Computed values

- diamond cubic Si (Fd-3m), Au on Si's site next to B on Si's site, net spin 1 μB at charge +1 and 2 μB at charge 0: DD-r²SCAN (remark: the spin is unsure; such values missed their lab check) energy released on relaxing charge state +1 from the equilibrium geometry of charge state 0 to its own 0.08 eV, HR factor, q = +1, starting at the q = 0 geometry 3.8, effective phonon energy ħΩ in charge state +1, along the +1/0 configuration coordinate 20 meV, energy released on relaxing charge state 0 from the equilibrium geometry of charge state +1 to its own 0.08 eV, HR factor, q = 0, starting at the q = +1 geometry 3.9, effective phonon energy ħΩ in charge state 0, along the +1/0 configuration coordinate 21 meV
- (0001) face of β-Si$_{3}$N$_{4}$ carrying 6.0 Si–H and 6.0 NH per nm², etch step (*N)2(*NH)SiH + HF(g) + H2O(g) → (*N)(*NH)SiHF + *NH + H2O(g) (HF breaking the Si-N back bond (to *N), with H2O as the proton's relay), 1.50 nm² cell: rev-vdW-DF2//r²SCAN+rVV10 (remark: r2SCAN+rVV10 missed its lab check on barriers; a better way to the gas may need less) max(E$_{later}$ − E$_{earlier}$) over all pairs of states on the reaction pathway, desorption included 1.01 eV
- scandium at the coincidence-lattice interface between the (001) faces of Mo and TiN, substituting on the most open Mo site, one solute atom per 0.79 nm², matched at 8:9 surface cells, rotated by 45°, TiN strained by -0.7% and -0.7%: r2SCAN meta-GGA (remark: not checked against measurements; an idealized interface, with no sites tried inside the TiN) energy change on moving the solute from a substitutional site in bulk Mo to the segregation site -1.35 eV
- cleavage of the Ge–Ge bond in Ge(GeH$_{3}$)(OH)$_{2}$-GeH$_{3}$ (Ge cluster model) by F⁻ in aqueous solution, 6 further explicit waters, etchant at 1 mol/L, associative path: ωB97M-V/C-PCM//B3LYP-D4 (remark: this method missed its lab check; the change with temperature is unreliable; ωB97M-V's barriers for Ge and SiGe are far above those from measured etch rates) log10(k$_{Eyring}$/s⁻¹) per bond at 80 °C with 1 mol/L etchant -3.2
- the reaction CH3CHCHC(CH3)O* → CH3CCHC(CH3)O* + H* on Al/Cu-terminated θ-CuAl2(101): harmonic transition-state theory on optB88-vdW//rev-vdW-DF2 (remark: the same calculation in rev-vdW-DF2 missed its lab check on barriers) 200 °C forward rate constant, log10(k/s⁻¹) 3.8, 300 °C forward rate constant, log10(k/s⁻¹) 5.5, 400 °C forward rate constant, log10(k/s⁻¹) 6.7, log10 of the reactive sticking coefficient at 300 °C 0.0
- interstitial H near the Si(110)/SiO$_{2}$ interface, 3.0 Å into the amorphous SiO2 from interface 2, bonded to 1 O at charge +1, bonded to 1 Si at charge -1: HSE06 hybrid DFT (remark: one site in one model; one charge is only metastable; its rebonding leaves an atom further out short of a bond; the H stays a proton, with its electrons on the stack's own atoms; this method missed its lab check; includes rebonding) vertical CTL (0 → +1) referenced to the Si VBM 0.29 eV, structural relaxation energy after vertical charging, q = 0 to q = +1 1.19 eV, ΔQ (+1/0) 11.5 amu^½ Å
- a single Co adatom on Cu(100) with Ru in a quarter of its top layer: GGA-PBEsol (remark: the added element's arrangement is assumed) adatom–surface-atom exchange energy -0.432 eV
- cubic ZrN, niobium atom occupying a zirconium lattice site (Nb$_{Zr}$): RPBE (remark: not checked against measurements) triply degenerate eigenvalue of the elastic dipole tensor (> 0 for dilatation of the crystal) -4.1 eV
- amorphous SiBCN with 8% H and one added Ru atom, charge +1, mean over cells' lowest sites: r2SCAN meta-GGA (remark: the glass is a bond-switching model; the guest binds to a flaw of the glass in some cells; charge or spin leaves the guest in some cells) Bader effective charge of Ru, positive for electron loss 0.30 e
- a-SiO$_{2}$ with OH coverage of 4.1 nm⁻², C atom (in C2H8NSi; bonded to 2 H, N and C) of the adsorbed product of the step O-SiH2(NEt2)* → O-SiH2(NHEt)* + CH2=CH2 (earlier: SiH2(NEt2)2 binds at O-H and loses NEt2 as HNEt2), coverage 0.69 per nm²: r²SCAN+rVV10 (remark: one small patch, and a learned potential made the glass; the surface is metastable, as it has a lower form; the product may have lower forms) min. C-H bond distance 1.09 Å, longest C–H bond 1.10 Å, length of the C–N bond 1.49 Å, d(C–C) 1.52 Å, height above the topmost non-hydrogen atom of the adsorbate-free surface -0.2 Å
- a-InGaZnO (In:Ga:Zn = 1:2:1), O atom (neighbours Zn at 1.87 Å (which has 4 O), Ga at 1.90 Å (3 O), In at 2.04 Å (5 O); 3.27 Å from the defect) at an O vacancy (charge 0; the missing O was bonded to 2 Ga and 1 Zn; nearest metals Zn at 1.6 Å, Ga at 1.7 Å, Ga at 2.3 Å, Ga at 2.8 Å and Zn at 3.7 Å): HSE06 ΔSCF on r²SCAN geometries (remark: not checked against measurements; a learned potential made the glass) XPS chemical shift ΔE$_{b}$ of the O 1s level relative to its mean in the defect-free film -0.24 eV
- V_O with added H near the a-HfO$_{2}$/a-InGaZnO$_{4}$ interface, 1.1 Å into the amorphous HfO2 from interface 1: HISS (remark: one site in one model; the defect moves or rebonds away from this site; a lower state of another sort isn't counted; a lower structure may be missing; the passivant doesn't stay bonded at the defect; includes a wider rearrangement of the stack; not checked against measurements) H binding energy with E$_{F}$ at the valence band edge of a-InGaZnO$_{4}$ (free-atom reference, positive = bound) 6.37 eV, H binding energy with E$_{F}$ at midgap of a-InGaZnO$_{4}$ (free-atom reference, positive = bound) 4.60 eV, E$_{b}$(H) at E$_{F}$ = E$_{C}$ of a-InGaZnO$_{4}$ (vs. free H atom, E$_{b}$ > 0 means bound) 2.82 eV